tetragonal (P42/nmc) Hf0.5Zr0.5O2 with Ge on 6.25% of the cation sites (clamped to the polar phase's (111) plane at 0% biaxial strain, in its own lowest orientation, one quasi-random Hf15Zr15Ge2O64 cell) was studied in r2SCAN+rVV10, where its average Born effective charge of Ge equals 3.89 e, its average Born effective charge of Hf equals 5.28 e, its average Born effective charge of Zr equals 5.37 e and its average Born effective charge of O equals -2.62 e.
Within r2SCAN+rVV10, polar o-ZrO2 with 6.25% of the cations replaced by Ge ((001)-oriented film at +2% biaxial strain, single Zr30Ge2O64 special quasirandom structure) is found to have an average Born effective charge of Ge of 4.43 e, an average Born effective charge of Zr of 5.36 e and an average Born effective charge of O of -2.65 e.